Relaxed structures from a DFT study of Ga on Ge's site next to interstitial O in Ge (Fd-3m); at the measured lattice

They can include metastable forms, forms that only their symmetry keeps from distorting, and reference structures, such as a clean host or a free molecule. Many lattices were held, and may come from another functional. Learned potentials proposed many of the starting structures, and made any amorphous part.

A supercell with the defect (1 Ga, 63 Ge and 1 O atoms, charge -1), relaxed in r2SCAN:
65
Lattice="-11.3141 0.0001 0 -0.0001 11.3155 0 0 0 -11.3156" pbc="T T T"
Ge -4.938 6.298 -10.669
Ge -4.959 0.719 -10.603
Ge -7.763 3.525 -10.619
Ge -2.116 3.542 -10.583
Ge -10.614 6.363 -10.609
Ge -7.809 9.179 -10.626
Ge -2.141 9.197 -10.603
Ge -10.561 0.673 -10.548
Ge -6.402 7.665 -9.316
Ge -6.372 2.117 -9.187
Ge -0.715 2.094 -9.182
Ge -9.215 4.915 -9.206
Ge -3.522 4.969 -9.177
Ge -0.726 7.777 -9.198
Ge -3.582 10.589 -9.182
Ge -9.126 10.615 -9.142
Ge -5.027 9.052 -7.911
Ge -2.154 0.695 -7.764
Ga -7.773 0.765 -7.759
Ge -10.633 3.525 -7.761
Ge -4.959 3.553 -7.803
Ge -7.811 6.339 -7.797
Ge -2.136 6.398 -7.751
Ge -10.622 9.198 -7.812
Ge -6.562 10.369 -6.6
Ge -9.192 2.13 -6.366
Ge -3.498 2.203 -6.375
Ge -6.374 4.953 -6.372
Ge -0.715 4.966 -6.372
Ge -9.27 7.728 -6.391
Ge -3.577 7.821 -6.367
Ge -0.703 10.617 -6.367
O -5.179 10.719 -5.512
Ge -10.613 0.733 -4.952
Ge -7.809 3.554 -4.954
Ge -4.962 6.372 -4.957
Ge -7.872 9.117 -4.995
Ge -2.097 3.575 -4.945
Ge -10.637 6.344 -4.947
Ge -2.151 9.241 -4.947
Ge -4.666 0.893 -4.697
Ge -6.374 7.812 -3.569
Ge -0.733 7.787 -3.564
Ge -9.208 10.595 -3.566
Ge -6.405 2.129 -3.532
Ge -0.697 2.137 -3.524
Ge -9.184 4.978 -3.526
Ge -3.545 4.959 -3.536
Ge -3.371 10.667 -3.363
Ge -7.796 0.68 -2.122
Ge -10.591 3.546 -2.116
Ge -4.95 3.509 -2.133
Ge -7.755 6.388 -2.132
Ge -2.127 6.372 -2.123
Ge -10.617 9.184 -2.138
Ge -4.948 9.228 -2.143
Ge -1.993 0.747 -1.981
Ge -9.198 2.106 -0.696
Ge -3.526 2.127 -0.677
Ge -6.369 4.922 -0.747
Ge -0.712 4.95 -0.707
Ge -9.202 7.771 -0.73
Ge -3.552 7.791 -0.723
Ge -6.367 10.604 -0.699
Ge -0.636 10.59 -0.637

A supercell with the defect (1 Ga, 63 Ge and 1 O atoms, charge -1), relaxed in HSE06:
65
Lattice="-11.3141 0.0001 0 -0.0001 11.3155 0 0 0 -11.3156" pbc="T T T"
Ge -4.937 6.299 -10.669
Ge -4.958 0.718 -10.604
Ge -7.764 3.525 -10.619
Ge -2.117 3.541 -10.583
Ge -10.614 6.362 -10.609
Ge -7.809 9.178 -10.626
Ge -2.141 9.197 -10.602
Ge -10.562 0.674 -10.548
Ge -6.401 7.667 -9.314
Ge -6.369 2.118 -9.191
Ge -0.714 2.096 -9.182
Ge -9.213 4.917 -9.206
Ge -3.522 4.969 -9.178
Ge -0.726 7.776 -9.198
Ge -3.58 10.589 -9.183
Ge -9.13 10.61 -9.145
Ge -5.023 9.051 -7.908
Ge -2.153 0.695 -7.765
Ga -7.776 0.763 -7.76
Ge -10.633 3.526 -7.761
Ge -4.959 3.553 -7.803
Ge -7.81 6.34 -7.797
Ge -2.136 6.395 -7.752
Ge -10.623 9.196 -7.81
Ge -6.559 10.368 -6.596
Ge -9.196 2.132 -6.364
Ge -3.496 2.204 -6.375
Ge -6.373 4.953 -6.373
Ge -0.714 4.966 -6.372
Ge -9.269 7.727 -6.39
Ge -3.574 7.818 -6.367
Ge -0.703 10.617 -6.368
O -5.189 10.739 -5.518
Ge -10.614 0.731 -4.951
Ge -7.809 3.554 -4.953
Ge -4.962 6.371 -4.957
Ge -7.871 9.114 -4.992
Ge -2.096 3.575 -4.943
Ge -10.636 6.344 -4.946
Ge -2.15 9.24 -4.947
Ge -4.669 0.895 -4.7
Ge -6.373 7.809 -3.567
Ge -0.732 7.788 -3.564
Ge -9.206 10.595 -3.565
Ge -6.404 2.133 -3.53
Ge -0.698 2.136 -3.523
Ge -9.184 4.977 -3.526
Ge -3.544 4.96 -3.537
Ge -3.375 10.667 -3.367
Ge -7.796 0.681 -2.122
Ge -10.592 3.545 -2.116
Ge -4.949 3.512 -2.131
Ge -7.757 6.386 -2.131
Ge -2.127 6.372 -2.123
Ge -10.617 9.185 -2.137
Ge -4.948 9.226 -2.142
Ge -1.996 0.744 -1.982
Ge -9.198 2.106 -0.697
Ge -3.526 2.127 -0.679
Ge -6.37 4.923 -0.746
Ge -0.711 4.95 -0.708
Ge -9.202 7.771 -0.73
Ge -3.55 7.792 -0.724
Ge -6.366 10.604 -0.7
Ge -0.636 10.59 -0.637

A supercell with the defect (1 Ga, 63 Ge and 1 O atoms, charge -1), relaxed in PBEsol:
65
Lattice="-11.3141 0.0001 0 -0.0001 11.3155 0 0 0 -11.3156" pbc="T T T"
Ge -4.93 6.288 -10.676
Ge -4.96 0.717 -10.603
Ge -7.768 3.528 -10.622
Ge -2.116 3.542 -10.584
Ge -10.614 6.363 -10.609
Ge -7.807 9.179 -10.625
Ge -2.146 9.199 -10.603
Ge -10.55 0.668 -10.534
Ge -6.401 7.657 -9.327
Ge -6.376 2.118 -9.194
Ge -0.716 2.092 -9.185
Ge -9.213 4.919 -9.204
Ge -3.515 4.971 -9.174
Ge -0.728 7.777 -9.202
Ge -3.582 10.591 -9.179
Ge -9.104 10.616 -9.124
Ge -5.029 9.046 -7.915
Ge -2.155 0.698 -7.763
Ge -10.637 3.526 -7.765
Ge -4.965 3.555 -7.811
Ge -7.812 6.345 -7.794
Ge -10.623 9.201 -7.817
Ga -7.762 0.777 -7.741
Ge -2.134 6.402 -7.746
Ge -6.556 10.369 -6.595
Ge -9.197 2.137 -6.365
Ge -3.506 2.207 -6.382
Ge -6.374 4.955 -6.375
Ge -0.716 4.965 -6.371
Ge -9.276 7.732 -6.392
Ge -3.579 7.826 -6.365
Ge -0.7 10.619 -6.37
O -5.151 10.689 -5.508
Ge -10.614 0.733 -4.952
Ge -7.813 3.559 -4.955
Ge -4.962 6.371 -4.957
Ge -7.878 9.12 -4.994
Ge -2.104 3.575 -4.946
Ge -10.636 6.341 -4.946
Ge -2.152 9.245 -4.95
Ge -4.663 0.888 -4.699
Ge -6.377 7.811 -3.573
Ge -0.735 7.787 -3.57
Ge -9.209 10.598 -3.562
Ge -6.415 2.12 -3.542
Ge -0.705 2.136 -3.528
Ge -9.183 4.982 -3.521
Ge -3.547 4.961 -3.533
Ge -3.364 10.666 -3.357
Ge -7.802 0.681 -2.115
Ge -10.597 3.545 -2.121
Ge -4.953 3.498 -2.143
Ge -7.753 6.391 -2.128
Ge -2.128 6.375 -2.122
Ge -10.62 9.181 -2.141
Ge -4.952 9.227 -2.148
Ge -1.986 0.748 -1.967
Ge -6.367 4.916 -0.754
Ge -9.206 2.109 -0.695
Ge -3.529 2.128 -0.678
Ge -0.712 4.951 -0.709
Ge -9.203 7.774 -0.729
Ge -3.554 7.796 -0.727
Ge -6.366 10.603 -0.701
Ge -0.625 10.586 -0.628

A supercell with the defect (1 Ga, 63 Ge and 1 O atoms, charge -1), relaxed in RPBE:
65
Lattice="-11.3141 0.0001 0 -0.0001 11.3155 0 0 0 -11.3156" pbc="T T T"
Ge -4.926 6.282 -10.683
Ge -4.957 0.716 -10.606
Ge -7.77 3.53 -10.626
Ge -2.117 3.544 -10.582
Ge -10.613 6.362 -10.609
Ge -7.812 9.182 -10.623
Ge -2.148 9.199 -10.604
Ge -10.542 0.665 -10.527
Ge -6.408 7.645 -9.338
Ge -6.371 2.123 -9.203
Ge -0.719 2.086 -9.187
Ge -9.215 4.916 -9.203
Ge -3.51 4.977 -9.17
Ge -0.728 7.778 -9.204
Ge -3.585 10.588 -9.178
Ge -9.093 10.621 -9.111
Ge -5.035 9.037 -7.928
Ge -2.159 0.695 -7.762
Ge -10.643 3.524 -7.769
Ge -4.965 3.56 -7.815
Ge -7.813 6.344 -7.793
Ge -10.622 9.203 -7.82
Ga -7.748 0.795 -7.731
Ge -2.132 6.41 -7.741
Ge -6.554 10.368 -6.598
Ge -9.204 2.142 -6.361
Ge -3.513 2.205 -6.385
Ge -6.374 4.955 -6.374
Ge -0.717 4.964 -6.372
Ge -9.28 7.729 -6.393
Ge -3.582 7.832 -6.365
Ge -0.701 10.617 -6.369
O -5.134 10.665 -5.5
Ge -10.615 0.732 -4.951
Ge -7.818 3.565 -4.954
Ge -4.961 6.371 -4.958
Ge -7.881 9.121 -4.995
Ge -2.109 3.574 -4.948
Ge -10.638 6.339 -4.943
Ge -2.157 9.25 -4.947
Ge -4.663 0.886 -4.694
Ge -6.374 7.817 -3.577
Ge -0.741 7.786 -3.573
Ge -9.211 10.597 -3.561
Ge -6.426 2.113 -3.548
Ge -0.704 2.139 -3.531
Ge -9.18 4.989 -3.515
Ge -3.549 4.959 -3.533
Ge -3.353 10.675 -3.342
Ge -4.957 3.49 -2.152
Ge -4.95 9.231 -2.151
Ge -7.804 0.678 -2.113
Ge -10.596 3.547 -2.122
Ge -7.747 6.398 -2.127
Ge -2.129 6.373 -2.121
Ge -10.624 9.178 -2.144
Ge -1.971 0.757 -1.956
Ge -6.366 4.911 -0.761
Ge -9.209 2.107 -0.695
Ge -3.53 2.132 -0.679
Ge -0.712 4.95 -0.708
Ge -9.206 7.775 -0.729
Ge -3.556 7.796 -0.729
Ge -6.366 10.601 -0.699
Ge -0.618 10.581 -0.621
